Simulation summary

## Li4CaPbP2H2 (space group Amm2), 1 + 1 superlattice
r2SCAN results
density of states within about 0.4 eV of the Fermi level: 0.066 states/eV per atom

## TaMn2B (space group Cmcm)
PBEsol results
density of states within about 0.4 eV of the Fermi level: 0.795 states/eV per atom

## MnCr (space group P4/mmm), 3 + 3 superlattice
r2SCAN results
remark: doubtful
density of states within about 0.4 eV of the Fermi level: 0.620 states/eV per atom
spin polarisation near the Fermi level: -29.54 %
largest spin moment on one atom: 3.632 μB

## Zn2SiGeP4 (space group Pc, No. 7), periodic 2/2 multilayer
r2SCAN results
density of states within about 0.4 eV of the Fermi level: 0.115 states/eV per atom

## Ga3Rh2Ir (space group P4/mmm, No. 123)
HSE12s results
density of states within about 0.4 eV of the Fermi level: 0.301 states/eV per atom

## GaOs4 (space group I4/m, No. 87)
r2SCAN results
density of states within about 0.4 eV of the Fermi level: 0.925 states/eV per atom

## Ir2ZrSi (space group Cmcm, No. 63)
MGGAC results
density of states within about 0.4 eV of the Fermi level: 0.540 states/eV per atom

## VTaTiZrN2 (space group Pmm2, No. 25), periodic 1/1 multilayer
LDA results
density of states within about 0.4 eV of the Fermi level: 0.526 states/eV per atom

## Pb2Rh (space group Cmce, No. 64)
WC results
density of states within about 0.4 eV of the Fermi level: 0.520 states/eV per atom

## NiIr2Si2 (space group P-3m1)
HSE06 results
density of states within about 0.4 eV of the Fermi level: 0.379 states/eV per atom

## Fe4Co2MnNi (space group Pmmm), 1 + 1 superlattice
WC results
remark: doubtful
density of states within about 0.4 eV of the Fermi level: 1.304 states/eV per atom
spin polarisation near the Fermi level: -0.43 %
largest spin moment on one atom: 2.233 μB

## Ca2Pd2Al2SiGe (space group Pm), 1 + 1 superlattice
LDA results
density of states within about 0.4 eV of the Fermi level: 0.446 states/eV per atom

## Ni2CuAuSn8 (space group P4/mmm), 1 + 1 superlattice
PBEsol results
density of states within about 0.4 eV of the Fermi level: 0.425 states/eV per atom

## Pt2Mo-type MoNi2 (space group Immm)
r2SCAN+rVV10 results
density of states within about 0.4 eV of the Fermi level: 0.665 states/eV per atom

## Al4Ni2ScLu (space group Amm2, No. 38), periodic 1/1 multilayer
r2SCAN results
density of states within about 0.4 eV of the Fermi level: 0.404 states/eV per atom

## TaNbMo8 (space group P4/n), 2 + 2 superlattice
SG4 results
density of states within about 0.4 eV of the Fermi level: 0.527 states/eV per atom

## SnAg2P2 (space group P-3m1, No. 164)
MS2 results
density of states within about 0.4 eV of the Fermi level: 0.375 states/eV per atom

## RhTa (space group P4/mmm, No. 123)
HSE06 results
density of states within about 0.4 eV of the Fermi level: 0.611 states/eV per atom

## GaAlHgAgO4 (space group P3m1, No. 156), periodic 1/1 multilayer
r2SCAN results
density of states within about 0.4 eV of the Fermi level: 0.282 states/eV per atom

## Cd2Nb4TiZr (space group P-4m2, No. 115), periodic 1/1 multilayer
r2SCAN-L results
density of states within about 0.4 eV of the Fermi level: 1.208 states/eV per atom

## PbMgLa2 (space group Fm-3m, No. 225)
PBEsol results
remark: doubtful: the average over energy may be far from the value at the Fermi level itself, and can even change the other way
density of states within about 0.4 eV of the Fermi level: 0.902 states/eV per atom

## Ta2Ti2GeSi (space group P4mm, No. 99)
HSE06 results
density of states within about 0.4 eV of the Fermi level: 0.435 states/eV per atom

## tantalum disulphide (space group R-3m, No. 166)
LDA results
density of states within about 0.4 eV of the Fermi level: 0.440 states/eV per atom

## NiAs-type palladium monotelluride
PBEsol+SOC results
density of states within about 0.4 eV of the Fermi level: 0.537 states/eV per atom